Ga4P3Sb (#121); HISS; calculated width of the largest electronic gap close to EF 1.942 eV; calculated gap between the highest occupied and lowest unoccupied levels 1.942 eV
Rb2ZnAsH (#11), Ga-on-Zn substitution (Ga_Zn), substituted fraction x = 1/6; PBE0; calculated width of the largest electronic gap close to EF 1.711 eV; calculated gap between the highest occupied and lowest unoccupied levels 1.711 eV; total spin moment per cell 1 μB; highest spin magnetic moment among all atomic sites 0.192 μB
Ga5P2As2Sb (#5); r2SCAN+SOC; calculated width of the largest electronic gap close to EF 1.196 eV; calculated gap between the highest occupied and lowest unoccupied levels 1.196 eV
BiInSb6Te12 (#1), neutral Sb monovacancy (V_Sb) (site 1 of 6), 40 atoms per supercell; HSE06+D3(BJ); calculated width of the largest electronic gap close to EF 0.320 eV; calculated gap between the highest occupied and lowest unoccupied levels 0.000 eV
2H-CuAlO2 (#194), Fe-on-Al substitution (Fe_Al), substituted fraction x = 1/8; DD-RSH-CAM (remark: doubtful); calculated width of the largest electronic gap close to EF 4.240 eV
Mg3Ni5O8 (#166), Cr-on-Ni substitution (Cr_Ni) (site 1 of 3), substituted fraction x = 1/10; HSE06 (remark: not the ground state); calculated width of the largest electronic gap close to EF 3.511 eV; calculated gap between the highest occupied and lowest unoccupied levels 0.000 eV; total spin moment per cell 20 μB; highest spin magnetic moment among all atomic sites 2.859 μB
ScPbIO6 (P312), neutral H interstitial, 27-atom cell; r2SCAN0 (remark: doubtful); calculated width of the largest electronic gap close to EF 2.513 eV
TiGeO4 (Pmmm), Cl substituting for O (next to 1 Ge and 2 Ti), 1 in 24; DD-r2SCANH (remark: doubtful); calculated width of the largest electronic gap close to EF 2.007 eV